r²SCAN run on hexagonal Ni6MgGe6 [P6/mmm], (10-11) surface, 7.6 Å thin film finished: surface energy γ = 1.14 J/m2
LDA run on tetragonal Mo7W [P4/mmm] finished: near-Fermi-level density of states (DOS, window half-width ≈ 0.4 eV) = 0.676 states/eV per atom
r²SCAN run on Ag3Ga2AlSeS5 [P1] finished: electron effective mass = 0.19 m₀
SevenNet-l3i5 (machine-learned potential) run on WAgCu [I4mm] finished: G_VRH = 40.52 GPa, polycrystalline Young's modulus (Hill) = 112.6 GPa, elastic constant C11 = 291.2 GPa, elastic constant C12 = 139.0 GPa, elastic constant C13 = 138.4 GPa, elastic constant C33 = 175.1 GPa